Relaxed structures from a DFT study of the reaction PH2* → PH* + H* (decomposition of an adsorbed fragment; the group's H moves to a surface Si atom that is three or more bonds from its site, and its P atom bonds to a surface Si atom that is bonded to its site) at two neighbouring rebonded atoms at a step's foot (Si-PH2 and Si-H) on otherwise clean Si(001)-2×1 with rebonded SB steps

They can include metastable forms and reference structures, such as a clean host or a free molecule. Learned potentials proposed many of the starting structures, and made any amorphous part.

A slab (H67PSi204), relaxed in r2SCAN+rVV10 with the first 128 atoms held:
272
Lattice="15.3748 0 0 0 30.7495 0 0 0 22.5" pbc="T T F"
H 1.922 0.789 6
H 5.766 0.789 6
H 9.609 0.789 6
H 13.453 0.789 6
H 1.922 3.055 6
H 5.766 3.055 6
H 9.609 3.055 6
H 13.453 3.055 6
H 1.922 4.633 6
H 5.766 4.633 6
H 9.609 4.633 6
H 13.453 4.633 6
H 1.922 6.899 6
H 5.766 6.899 6
H 9.609 6.899 6
H 13.453 6.899 6
H 1.922 8.476 6
H 5.766 8.476 6
H 9.609 8.476 6
H 13.453 8.476 6
H 1.922 10.742 6
H 5.766 10.742 6
H 9.609 10.742 6
H 13.453 10.742 6
H 1.922 12.32 6
H 5.766 12.32 6
H 9.609 12.32 6
H 13.453 12.32 6
H 1.922 14.586 6
H 5.766 14.586 6
H 9.609 14.586 6
H 13.453 14.586 6
H 1.922 16.164 6
H 5.766 16.164 6
H 9.609 16.164 6
H 13.453 16.164 6
H 1.922 18.43 6
H 5.766 18.43 6
H 9.609 18.43 6
H 13.453 18.43 6
H 1.922 20.007 6
H 5.766 20.007 6
H 9.609 20.007 6
H 13.453 20.007 6
H 1.922 22.273 6
H 5.766 22.273 6
H 9.609 22.273 6
H 13.453 22.273 6
H 1.922 23.851 6
H 5.766 23.851 6
H 9.609 23.851 6
H 13.453 23.851 6
H 1.922 26.117 6
H 5.766 26.117 6
H 9.609 26.117 6
H 13.453 26.117 6
H 1.922 27.695 6
H 5.766 27.695 6
H 9.609 27.695 6
H 13.453 27.695 6
H 1.922 29.961 6
H 5.766 29.961 6
H 9.609 29.961 6
H 13.453 29.961 6
Si 1.922 1.922 6.968
Si 5.766 1.922 6.968
Si 9.609 1.922 6.968
Si 13.453 1.922 6.968
Si 1.922 5.766 6.968
Si 5.766 5.766 6.968
Si 9.609 5.766 6.968
Si 13.453 5.766 6.968
Si 1.922 9.609 6.968
Si 5.766 9.609 6.968
Si 9.609 9.609 6.968
Si 13.453 9.609 6.968
Si 1.922 13.453 6.968
Si 5.766 13.453 6.968
Si 9.609 13.453 6.968
Si 13.453 13.453 6.968
Si 1.922 17.297 6.968
Si 5.766 17.297 6.968
Si 9.609 17.297 6.968
Si 13.453 17.297 6.968
Si 1.922 21.14 6.968
Si 5.766 21.14 6.968
Si 9.609 21.14 6.968
Si 13.453 21.14 6.968
Si 1.922 24.984 6.968
Si 5.766 24.984 6.968
Si 9.609 24.984 6.968
Si 13.453 24.984 6.968
Si 1.922 28.828 6.968
Si 5.766 28.828 6.968
Si 9.609 28.828 6.968
Si 13.453 28.828 6.968
Si 0 1.922 8.327
Si 3.844 1.922 8.327
Si 7.687 1.922 8.327
Si 11.531 1.922 8.327
Si 0 5.766 8.327
Si 3.844 5.766 8.327
Si 7.687 5.766 8.327
Si 11.531 5.766 8.327
Si 0 9.609 8.327
Si 3.844 9.609 8.327
Si 7.687 9.609 8.327
Si 11.531 9.609 8.327
Si 0 13.453 8.327
Si 3.844 13.453 8.327
Si 7.687 13.453 8.327
Si 11.531 13.453 8.327
Si 0 17.297 8.327
Si 3.844 17.297 8.327
Si 7.687 17.297 8.327
Si 11.531 17.297 8.327
Si 0 21.14 8.327
Si 3.844 21.14 8.327
Si 7.687 21.14 8.327
Si 11.531 21.14 8.327
Si 0 24.984 8.327
Si 3.844 24.984 8.327
Si 7.687 24.984 8.327
Si 11.531 24.984 8.327
Si 0 28.828 8.327
Si 3.844 28.828 8.327
Si 7.687 28.828 8.327
Si 11.531 28.828 8.327
Si 3.848 3.838 9.629
Si 7.689 3.847 9.613
Si 11.528 3.838 9.629
Si 0.001 3.854 9.615
Si 3.858 11.523 9.617
Si 7.67 11.525 9.609
Si 11.551 11.525 9.61
Si 15.36 11.522 9.618
Si 3.83 26.906 9.618
Si 7.639 26.922 9.619
Si 11.516 26.906 9.618
Si 15.326 26.922 9.619
Si 3.865 15.376 9.677
Si 7.67 15.376 9.675
Si 11.552 15.377 9.675
Si 15.356 15.376 9.675
Si 3.871 19.217 9.712
Si 7.656 19.218 9.716
Si 11.558 19.217 9.712
Si 15.343 19.219 9.716
Si 3.885 23.062 9.668
Si 7.681 23.06 9.673
Si 11.572 23.062 9.668
Si 15.368 23.06 9.673
Si 0 7.713 9.79
Si 3.836 7.706 9.791
Si 7.689 7.711 9.782
Si 11.538 7.705 9.79
Si 0.003 30.733 9.79
Si 3.846 30.721 9.784
Si 7.69 30.732 9.792
Si 11.533 30.721 9.784
Si 1.919 3.84 10.943
Si 5.778 3.811 10.942
Si 9.599 3.808 10.942
Si 13.458 3.843 10.944
Si 1.922 11.477 10.886
Si 9.61 11.47 10.856
Si 1.887 26.931 10.886
Si 9.574 26.929 10.888
Si 5.766 11.564 10.95
Si 13.454 11.561 10.955
Si 1.922 15.356 10.972
Si 9.611 15.355 10.971
Si 1.922 19.21 11.014
Si 9.61 19.207 11.016
Si 1.945 23.069 10.957
Si 9.632 23.067 10.957
Si 5.726 26.86 10.973
Si 13.414 26.862 10.971
Si 5.77 15.413 11.085
Si 13.454 15.414 11.083
Si 5.786 23.022 11.08
Si 13.473 23.022 11.079
Si 1.915 7.729 11.242
Si 9.612 7.744 11.218
Si 13.459 7.749 11.242
Si 5.765 7.762 11.218
Si 5.76 19.222 11.183
Si 13.447 19.222 11.184
Si 1.929 30.688 11.224
Si 5.762 30.681 11.225
Si 9.62 30.692 11.226
Si 13.453 30.676 11.223
Si 1.923 13.374 12.191
Si 9.617 13.359 12.17
Si 1.914 25.036 12.205
Si 9.602 25.034 12.206
Si 5.77 13.442 12.348
Si 13.444 13.445 12.347
Si 1.924 17.258 12.325
Si 9.612 17.254 12.329
Si 1.94 21.168 12.305
Si 9.628 21.166 12.304
Si 5.707 1.995 12.445
Si 9.674 1.999 12.448
Si 13.366 1.991 12.449
Si 5.804 5.685 12.416
Si 9.573 5.676 12.418
Si 5.79 24.977 12.359
Si 13.477 24.978 12.358
Si 2.015 1.996 12.452
Si 1.801 5.669 12.471
Si 13.573 5.68 12.47
Si 1.921 9.798 12.539
Si 5.761 9.837 12.524
Si 9.61 9.814 12.499
Si 13.451 9.836 12.538
Si 1.84 28.631 12.541
Si 9.528 28.633 12.539
Si 5.769 17.265 12.566
Si 13.455 17.265 12.567
Si 5.755 21.18 12.564
Si 13.442 21.18 12.563
Si 5.869 28.62 12.553
Si 13.555 28.618 12.556
Si 0.001 2.896 13.198
Si 3.813 4.741 13.182
Si 11.568 4.74 13.183
Si 3.849 27.726 13.345
Si 11.533 27.725 13.349
Si 7.689 2.589 13.547
Si 11.474 13.047 13.572
Si 0.045 13.068 13.57
Si 3.797 13.058 13.573
Si 7.749 13.056 13.563
Si 3.8 25.272 13.573
Si 11.488 25.273 13.575
Si 0.038 25.476 13.614
Si 7.726 25.476 13.616
Si 7.687 4.973 13.655
Si 7.707 10.531 13.737
Si 0.009 10.597 13.692
Si 3.835 10.582 13.704
Si 11.51 10.563 13.727
Si 0.105 17.168 13.829
Si 3.747 17.162 13.823
Si 7.791 17.174 13.833
Si 11.434 17.155 13.829
Si 0.108 21.272 13.79
Si 7.796 21.274 13.791
Si 3.732 21.373 13.828
Si 11.42 21.372 13.828
Si 3.856 2.525 13.855
Si 11.528 2.523 13.855
Si -0.001 5.124 13.928
Si 0.028 27.977 13.989
Si 7.716 27.979 13.985
Si 0.952 23.459 14.423
Si 8.643 23.461 14.421
Si 0.77 15.034 14.733
Si 3.065 15.029 14.724
Si 8.472 15.034 14.705
Si 10.762 15.025 14.75
Si 3.058 19.26 14.731
Si 10.748 19.258 14.733
Si 0.789 19.23 14.824
Si 8.477 19.235 14.829
H 7.688 5.521 15.041
Si 3.18 23.425 15.046
Si 10.87 23.424 15.049
H 11.492 10.069 15.134
P 7.768 9.816 15.842
H 6.417 10.221 16.063

A slab (H67PSi204), relaxed in r2SCAN+rVV10 with the first 128 atoms held:
272
Lattice="15.3748 0 0 0 30.7495 0 0 0 22.5" pbc="T T F"
H 1.922 0.789 6
H 5.766 0.789 6
H 9.609 0.789 6
H 13.453 0.789 6
H 1.922 3.055 6
H 5.766 3.055 6
H 9.609 3.055 6
H 13.453 3.055 6
H 1.922 4.633 6
H 5.766 4.633 6
H 9.609 4.633 6
H 13.453 4.633 6
H 1.922 6.899 6
H 5.766 6.899 6
H 9.609 6.899 6
H 13.453 6.899 6
H 1.922 8.476 6
H 5.766 8.476 6
H 9.609 8.476 6
H 13.453 8.476 6
H 1.922 10.742 6
H 5.766 10.742 6
H 9.609 10.742 6
H 13.453 10.742 6
H 1.922 12.32 6
H 5.766 12.32 6
H 9.609 12.32 6
H 13.453 12.32 6
H 1.922 14.586 6
H 5.766 14.586 6
H 9.609 14.586 6
H 13.453 14.586 6
H 1.922 16.164 6
H 5.766 16.164 6
H 9.609 16.164 6
H 13.453 16.164 6
H 1.922 18.43 6
H 5.766 18.43 6
H 9.609 18.43 6
H 13.453 18.43 6
H 1.922 20.007 6
H 5.766 20.007 6
H 9.609 20.007 6
H 13.453 20.007 6
H 1.922 22.273 6
H 5.766 22.273 6
H 9.609 22.273 6
H 13.453 22.273 6
H 1.922 23.851 6
H 5.766 23.851 6
H 9.609 23.851 6
H 13.453 23.851 6
H 1.922 26.117 6
H 5.766 26.117 6
H 9.609 26.117 6
H 13.453 26.117 6
H 1.922 27.695 6
H 5.766 27.695 6
H 9.609 27.695 6
H 13.453 27.695 6
H 1.922 29.961 6
H 5.766 29.961 6
H 9.609 29.961 6
H 13.453 29.961 6
Si 1.922 1.922 6.968
Si 5.766 1.922 6.968
Si 9.609 1.922 6.968
Si 13.453 1.922 6.968
Si 1.922 5.766 6.968
Si 5.766 5.766 6.968
Si 9.609 5.766 6.968
Si 13.453 5.766 6.968
Si 1.922 9.609 6.968
Si 5.766 9.609 6.968
Si 9.609 9.609 6.968
Si 13.453 9.609 6.968
Si 1.922 13.453 6.968
Si 5.766 13.453 6.968
Si 9.609 13.453 6.968
Si 13.453 13.453 6.968
Si 1.922 17.297 6.968
Si 5.766 17.297 6.968
Si 9.609 17.297 6.968
Si 13.453 17.297 6.968
Si 1.922 21.14 6.968
Si 5.766 21.14 6.968
Si 9.609 21.14 6.968
Si 13.453 21.14 6.968
Si 1.922 24.984 6.968
Si 5.766 24.984 6.968
Si 9.609 24.984 6.968
Si 13.453 24.984 6.968
Si 1.922 28.828 6.968
Si 5.766 28.828 6.968
Si 9.609 28.828 6.968
Si 13.453 28.828 6.968
Si 0 1.922 8.327
Si 3.844 1.922 8.327
Si 7.687 1.922 8.327
Si 11.531 1.922 8.327
Si 0 5.766 8.327
Si 3.844 5.766 8.327
Si 7.687 5.766 8.327
Si 11.531 5.766 8.327
Si 0 9.609 8.327
Si 3.844 9.609 8.327
Si 7.687 9.609 8.327
Si 11.531 9.609 8.327
Si 0 13.453 8.327
Si 3.844 13.453 8.327
Si 7.687 13.453 8.327
Si 11.531 13.453 8.327
Si 0 17.297 8.327
Si 3.844 17.297 8.327
Si 7.687 17.297 8.327
Si 11.531 17.297 8.327
Si 0 21.14 8.327
Si 3.844 21.14 8.327
Si 7.687 21.14 8.327
Si 11.531 21.14 8.327
Si 0 24.984 8.327
Si 3.844 24.984 8.327
Si 7.687 24.984 8.327
Si 11.531 24.984 8.327
Si 0 28.828 8.327
Si 3.844 28.828 8.327
Si 7.687 28.828 8.327
Si 11.531 28.828 8.327
Si 3.842 3.833 9.615
Si 11.531 3.833 9.615
Si 0 3.854 9.616
Si 7.687 3.852 9.615
Si 3.892 11.527 9.631
Si 7.675 11.525 9.626
Si 11.531 11.526 9.629
Si 15.355 11.524 9.62
Si 3.862 26.915 9.615
Si 7.67 26.915 9.615
Si 11.553 26.915 9.613
Si 15.36 26.915 9.616
Si 3.864 15.377 9.678
Si 7.657 15.374 9.679
Si 11.54 15.375 9.682
Si 15.352 15.374 9.68
Si 3.874 19.219 9.715
Si 7.661 19.221 9.714
Si 11.57 19.224 9.707
Si 15.357 19.221 9.712
Si 3.864 23.062 9.671
Si 7.668 23.061 9.673
Si 11.556 23.062 9.671
Si 15.359 23.062 9.672
Si 3.821 7.691 9.773
Si 7.682 7.705 9.774
Si 11.545 7.692 9.774
Si 15.37 7.713 9.786
Si 0.001 30.733 9.795
Si 3.844 30.725 9.784
Si 7.688 30.733 9.795
Si 11.531 30.724 9.784
Si 1.921 3.843 10.94
Si 5.764 3.832 10.938
Si 9.609 3.832 10.938
Si 13.453 3.844 10.939
Si 1.931 11.473 10.86
Si 9.593 11.477 10.914
Si 1.924 26.962 10.874
Si 9.613 26.959 10.866
Si 5.802 11.556 11.007
Si 13.444 11.568 10.963
Si 1.922 15.351 10.974
Si 9.593 15.351 10.984
Si 1.928 19.21 11.024
Si 9.621 19.243 11.003
Si 1.925 23.086 10.967
Si 9.614 23.088 10.961
Si 5.766 26.876 10.96
Si 13.455 26.879 10.96
Si 5.759 15.405 11.096
Si 13.443 15.413 11.088
Si 5.765 23.028 11.079
Si 13.458 23.03 11.079
Si 1.909 7.731 11.231
Si 5.734 7.709 11.186
Si 9.627 7.69 11.183
Si 13.454 7.752 11.235
Si 5.767 19.22 11.184
Si 13.465 19.229 11.172
Si 1.928 30.708 11.231
Si 5.761 30.687 11.231
Si 9.615 30.703 11.23
Si 13.448 30.691 11.229
Si 1.927 13.359 12.18
Si 1.925 25.069 12.185
Si 9.614 25.071 12.178
Si 9.559 13.374 12.252
Si 1.929 17.253 12.332
Si 9.605 17.289 12.295
Si 1.928 21.18 12.31
Si 9.618 21.195 12.318
Si 5.768 24.992 12.347
Si 13.456 24.995 12.346
Si 5.862 5.673 12.445
Si 9.502 5.665 12.449
Si 13.425 13.449 12.365
Si 5.777 13.456 12.408
Si 2.03 2.012 12.46
Si 5.659 1.998 12.459
Si 9.716 2.005 12.462
Si 13.348 2.004 12.456
Si 1.811 5.675 12.461
Si 13.555 5.684 12.458
Si 5.71 9.737 12.492
Si 9.626 9.718 12.467
Si 1.908 9.807 12.508
Si 13.442 9.837 12.543
Si 1.927 28.643 12.518
Si 5.766 28.617 12.538
Si 9.614 28.637 12.515
Si 13.453 28.62 12.538
Si 5.78 17.269 12.575
Si 13.466 17.278 12.552
Si 5.769 21.183 12.562
Si 13.462 21.182 12.56
Si -0.001 2.901 13.193
Si 7.685 2.902 13.19
Si 3.839 4.779 13.191
Si 11.53 4.779 13.191
Si 3.784 13.023 13.583
Si 11.465 13.032 13.619
Si 0.045 13.061 13.563
Si 0.051 25.388 13.567
Si 3.799 25.385 13.57
Si 7.742 25.392 13.559
Si 11.485 25.389 13.563
Si 7.672 9.895 13.735
Si 3.817 10.534 13.729
Si 11.481 10.528 13.728
Si 0.007 10.595 13.692
Si 7.734 13.435 13.743
Si 0.016 27.863 13.682
Si 3.833 27.858 13.685
Si 7.705 27.861 13.681
Si 11.52 27.859 13.683
Si 0.104 17.143 13.829
Si 3.752 17.133 13.834
Si 7.819 17.236 13.824
Si 11.438 17.233 13.792
Si 0.114 21.28 13.811
Si 3.741 21.282 13.812
Si 7.795 21.339 13.813
Si 11.44 21.314 13.818
Si 3.845 2.552 13.91
Si 11.534 2.553 13.908
Si 7.681 5.136 13.897
Si 15.369 5.128 13.908
Si 10.55 15.093 14.486
Si 3.054 15.003 14.739
Si 0.78 23.416 14.71
Si 3.065 23.415 14.708
Si 10.766 23.436 14.741
Si 0.754 15.014 14.761
Si 0.787 19.211 14.793
Si 3.053 19.207 14.774
Si 8.461 19.296 14.812
Si 10.75 19.271 14.83
Si 8.464 23.447 14.754
H 3.804 10.038 15.135
H 11.468 10.051 15.142
P 7.507 11.643 15.14
Si 8.342 15.286 15.091
H 8.859 11.625 15.588

A slab (H67PSi204), relaxed in r2SCAN+rVV10 with the first 128 atoms held:
272
Lattice="15.3748 0 0 0 30.7495 0 0 0 22.5" pbc="T T F"
H 1.922 0.789 6
H 5.766 0.789 6
H 9.609 0.789 6
H 13.453 0.789 6
H 1.922 3.055 6
H 5.766 3.055 6
H 9.609 3.055 6
H 13.453 3.055 6
H 1.922 4.633 6
H 5.766 4.633 6
H 9.609 4.633 6
H 13.453 4.633 6
H 1.922 6.899 6
H 5.766 6.899 6
H 9.609 6.899 6
H 13.453 6.899 6
H 1.922 8.476 6
H 5.766 8.476 6
H 9.609 8.476 6
H 13.453 8.476 6
H 1.922 10.742 6
H 5.766 10.742 6
H 9.609 10.742 6
H 13.453 10.742 6
H 1.922 12.32 6
H 5.766 12.32 6
H 9.609 12.32 6
H 13.453 12.32 6
H 1.922 14.586 6
H 5.766 14.586 6
H 9.609 14.586 6
H 13.453 14.586 6
H 1.922 16.164 6
H 5.766 16.164 6
H 9.609 16.164 6
H 13.453 16.164 6
H 1.922 18.43 6
H 5.766 18.43 6
H 9.609 18.43 6
H 13.453 18.43 6
H 1.922 20.007 6
H 5.766 20.007 6
H 9.609 20.007 6
H 13.453 20.007 6
H 1.922 22.273 6
H 5.766 22.273 6
H 9.609 22.273 6
H 13.453 22.273 6
H 1.922 23.851 6
H 5.766 23.851 6
H 9.609 23.851 6
H 13.453 23.851 6
H 1.922 26.117 6
H 5.766 26.117 6
H 9.609 26.117 6
H 13.453 26.117 6
H 1.922 27.695 6
H 5.766 27.695 6
H 9.609 27.695 6
H 13.453 27.695 6
H 1.922 29.961 6
H 5.766 29.961 6
H 9.609 29.961 6
H 13.453 29.961 6
Si 1.922 1.922 6.968
Si 5.766 1.922 6.968
Si 9.609 1.922 6.968
Si 13.453 1.922 6.968
Si 1.922 5.766 6.968
Si 5.766 5.766 6.968
Si 9.609 5.766 6.968
Si 13.453 5.766 6.968
Si 1.922 9.609 6.968
Si 5.766 9.609 6.968
Si 9.609 9.609 6.968
Si 13.453 9.609 6.968
Si 1.922 13.453 6.968
Si 5.766 13.453 6.968
Si 9.609 13.453 6.968
Si 13.453 13.453 6.968
Si 1.922 17.297 6.968
Si 5.766 17.297 6.968
Si 9.609 17.297 6.968
Si 13.453 17.297 6.968
Si 1.922 21.14 6.968
Si 5.766 21.14 6.968
Si 9.609 21.14 6.968
Si 13.453 21.14 6.968
Si 1.922 24.984 6.968
Si 5.766 24.984 6.968
Si 9.609 24.984 6.968
Si 13.453 24.984 6.968
Si 1.922 28.828 6.968
Si 5.766 28.828 6.968
Si 9.609 28.828 6.968
Si 13.453 28.828 6.968
Si 0 1.922 8.327
Si 3.844 1.922 8.327
Si 7.687 1.922 8.327
Si 11.531 1.922 8.327
Si 0 5.766 8.327
Si 3.844 5.766 8.327
Si 7.687 5.766 8.327
Si 11.531 5.766 8.327
Si 0 9.609 8.327
Si 3.844 9.609 8.327
Si 7.687 9.609 8.327
Si 11.531 9.609 8.327
Si 0 13.453 8.327
Si 3.844 13.453 8.327
Si 7.687 13.453 8.327
Si 11.531 13.453 8.327
Si 0 17.297 8.327
Si 3.844 17.297 8.327
Si 7.687 17.297 8.327
Si 11.531 17.297 8.327
Si 0 21.14 8.327
Si 3.844 21.14 8.327
Si 7.687 21.14 8.327
Si 11.531 21.14 8.327
Si 0 24.984 8.327
Si 3.844 24.984 8.327
Si 7.687 24.984 8.327
Si 11.531 24.984 8.327
Si 0 28.828 8.327
Si 3.844 28.828 8.327
Si 7.687 28.828 8.327
Si 11.531 28.828 8.327
Si 3.842 3.833 9.615
Si 11.532 3.833 9.615
Si 0 3.854 9.616
Si 7.688 3.852 9.615
Si 3.881 11.524 9.636
Si 7.665 11.523 9.623
Si 11.521 11.53 9.632
Si 15.351 11.523 9.619
Si 3.862 26.915 9.616
Si 7.67 26.915 9.615
Si 11.554 26.915 9.613
Si 15.36 26.915 9.616
Si 3.865 15.377 9.678
Si 7.664 15.376 9.677
Si 11.55 15.376 9.676
Si 15.356 15.376 9.676
Si 3.871 19.22 9.712
Si 7.661 19.219 9.715
Si 11.566 19.221 9.712
Si 15.353 19.219 9.713
Si 3.865 23.061 9.672
Si 7.668 23.061 9.672
Si 11.556 23.062 9.671
Si 15.359 23.062 9.672
Si 3.822 7.691 9.773
Si 7.688 7.706 9.776
Si 11.548 7.692 9.773
Si 15.369 7.715 9.788
Si 0.001 30.733 9.796
Si 3.844 30.724 9.785
Si 7.688 30.732 9.796
Si 11.531 30.724 9.784
Si 1.921 3.844 10.94
Si 5.764 3.831 10.937
Si 9.61 3.834 10.938
Si 13.453 3.846 10.94
Si 1.923 11.478 10.875
Si 9.577 11.484 10.915
Si 1.924 26.963 10.875
Si 9.614 26.953 10.866
Si 5.791 11.554 11.008
Si 13.44 11.571 10.957
Si 1.923 15.355 10.973
Si 9.607 15.36 10.974
Si 1.926 19.212 11.023
Si 9.618 19.228 11.014
Si 1.925 23.087 10.967
Si 9.613 23.081 10.96
Si 5.767 26.875 10.961
Si 13.456 26.879 10.961
Si 5.765 15.408 11.091
Si 13.453 15.416 11.083
Si 5.766 23.026 11.08
Si 13.459 23.028 11.079
Si 1.91 7.731 11.232
Si 5.738 7.704 11.184
Si 9.634 7.698 11.186
Si 13.452 7.759 11.239
Si 5.763 19.223 11.178
Si 13.462 19.224 11.177
Si 1.928 30.709 11.232
Si 5.761 30.686 11.232
Si 9.616 30.703 11.23
Si 13.448 30.692 11.231
Si 1.918 13.368 12.187
Si 9.584 13.387 12.23
Si 1.926 25.069 12.186
Si 9.617 25.065 12.179
Si 1.928 17.256 12.329
Si 9.619 17.277 12.308
Si 1.928 21.181 12.31
Si 9.619 21.189 12.318
Si 5.77 24.991 12.348
Si 13.458 24.993 12.346
Si 5.864 5.67 12.445
Si 9.506 5.669 12.449
Si 5.779 13.454 12.395
Si 13.43 13.453 12.354
Si 2.029 2.013 12.46
Si 5.66 1.998 12.46
Si 9.717 2.006 12.462
Si 13.348 2.006 12.457
Si 1.811 5.675 12.461
Si 13.555 5.688 12.458
Si 5.708 9.727 12.495
Si 9.646 9.729 12.471
Si 1.907 9.799 12.527
Si 13.432 9.85 12.543
Si 1.927 28.643 12.518
Si 5.764 28.616 12.54
Si 9.617 28.633 12.513
Si 13.451 28.62 12.539
Si 5.774 17.275 12.565
Si 13.461 17.272 12.558
Si 5.771 21.18 12.564
Si 13.463 21.18 12.558
Si -0.001 2.904 13.194
Si 7.687 2.903 13.19
Si 3.84 4.779 13.192
Si 11.532 4.781 13.192
Si 3.788 13.042 13.574
Si 0.037 13.061 13.566
Si 11.46 13.093 13.6
Si 0.052 25.388 13.567
Si 3.8 25.383 13.569
Si 7.745 25.385 13.56
Si 11.487 25.38 13.565
Si 7.69 9.9 13.72
Si -0.001 10.593 13.692
Si 3.825 10.562 13.686
Si 11.49 10.583 13.742
Si 7.749 13.419 13.695
Si 0.016 27.863 13.682
Si 3.832 27.856 13.687
Si 7.706 27.856 13.675
Si 11.52 27.855 13.688
Si 0.104 17.143 13.826
Si 3.752 17.14 13.83
Si 11.441 17.158 13.81
Si 7.809 17.285 13.81
Si 0.114 21.279 13.811
Si 3.741 21.283 13.812
Si 7.798 21.334 13.817
Si 11.441 21.292 13.815
Si 3.846 2.553 13.909
Si 11.534 2.554 13.909
Si 7.684 5.137 13.897
Si 15.369 5.132 13.907
Si 0.765 15.014 14.744
Si 3.066 15.009 14.739
Si 0.786 23.415 14.703
Si 3.07 23.415 14.714
Si 10.765 23.42 14.735
Si 0.791 19.21 14.789
Si 3.058 19.21 14.783
Si 10.776 19.23 14.821
Si 8.486 19.304 14.829
Si 8.464 23.442 14.758
Si 10.831 15.081 14.893
Si 8.431 15.297 14.957
H 11.482 10.079 15.146
P 7.939 11.646 15.118
H 6.596 11.691 15.592
H 7.92 15.234 16.356
